Mo2Si3C5 [P3m1] by DFT (PBEsol) → density 4.957 g/cm³, mean distance to the nearest neighbour 1.916 Å, lattice constant a 3.088 Å, lattice constant c 13.63 Å, mean distance from the Mo site to its 4 nearest neighbours 2.037 Å
K2CuAsCl6 [Fm-3m] by DFT (PBEsol) → density 2.986 g/cm³, mean distance to the nearest neighbour 2.647 Å, lattice constant a 9.848 Å, mean distance from the As site to its 6 nearest neighbours 2.494 Å
BiNbAs2I2 [Imm2] by DFT (PBEsol) → density 6.253 g/cm³, mean distance to the nearest neighbour 2.710 Å, lattice constant a 7.697 Å, lattice constant b 8.672 Å, lattice constant c 11.23 Å, mean distance from the Bi site to its 3 nearest neighbours 2.817 Å
ZrSnO4 [C2] by DFT (PBEsol) → density 2.979 g/cm³, mean distance to the nearest neighbour 1.937 Å